Crystal  Case  Method  Remark  Unrelaxed trap level (+1 → +2, initial-state geometry) above the valence band top of amorphous InGaZnO4 [eV]  E_relax after vertical transition (+1 → +2) [eV]  Configuration-coordinate difference ΔQ between the +2 and +1 charge states [amu^½ Å]
O vacancy near the amorphous SiO2/amorphous InGaZnO4 interface  4.1 Å from interface 1 in a-SiO2, coordinated by 2 Si  hybrid DFT (HSE06)  one site in one model; one charge is only metastable; not converged with the cell's size; this method missed its lab check; includes rebonding  0.42  2.92  8.7